Simulation summary

When a single Br atom on free-standing single-layer 1H-WS2 with a monovacancy in the upper S plane is calculated with r²SCAN+rVV10 (remark: barely checked against measurements), the energy relative to an adatom on the pristine sheet (at its deepest site) is -1.63 eV.

We ran HSE06+rVV10 on r²SCAN+rVV10 geometries on one Pb atom on suspended single-layer 1T-PtS2 with a closest-spaced pair of V_S, one per face (remark: the same calculation in r2SCAN+rVV10 missed its lab check; the empty opening is metastable) and found that its energy relative to an adatom on the pristine sheet (at its deepest site) is -2.65 eV and its energy relative to an adatom on the pristine sheet (at the transition state for passing through) is -0.83 eV.

When one Na atom on free-standing monolayer graphene with a single C vacancy at 2% biaxial stretching is calculated with r²SCAN+rVV10 (remark: this method missed its lab check; the saddle is unconfirmed), the energy relative to an adatom on the pristine sheet (at the transition state for passing through) is 3.81 eV.